DFT results

When an O atom (bonded to 1 Ga and 3 Zn; 3.49 Å from the defect) at interstitial H (charge +1; as a hydroxyl; nearest metals Ga at 2.3 Å, Zn at 2.6 Å, In at 2.6 Å, Zn at 3.1 Å and Zn at 3.4 Å) in low-density non-crystalline InGaZnO₄ (mass density 5.24 g/cm³) is calculated with LAK on r²SCAN geometries (remark: such values missed their lab check; a learned potential made the glass), the NQCC C_Q for ¹⁷O is 2.57 MHz.